Simulation summary

Pb1 Se4 Sn3 in Pm, no. 6 by rev-vdW-DF2 (remark: doubtful) → mean electron mass 0.20 m_e
S2 Se2 V5 in C2/m, no. 12, (001) face, 19.3 Å film by r2SCAN → surface energy 0.7 J/m2
Cu1 Ni9 Si2 in P4/mmm, no. 123, point defect V_{Cu}[0], 48-atom cell, from the pure elements by r2SCAN (remark: doubtful) → defect formation energy 1.5 eV
Ni1 O6 Pt1 Sr2 in R-3, no. 148 by HSEsol → calculated band gap 0.7 eV
Sc₂Se₃ (scandium sesquiselenide) in R-3, no. 148 by SCAN+rVV10 → calculated widest gap near the Fermi level 1.309 eV, calculated gap between filled and empty levels 1.309 eV; vs expt.: Sc2Se3 (Fddd): band gap 2.13 eV
C1 Hf5 N4 in C2/m, no. 12, (100) face, 4.6 Å film by HSEsol → calculated band gap 0.0 eV
TiTa in P4/nmm, (001) surface, 19.3 Å film by PBEsol → density of states within about 0.2 eV of the Fermi level 1.637 states/eV per atom
Zr4NbC5 in I4/mmm, W substituting for Zr (site 2 of 2), 5% W by HSE06 → density of states within about 0.4 eV of the Fermi level 0.186 states/eV per atom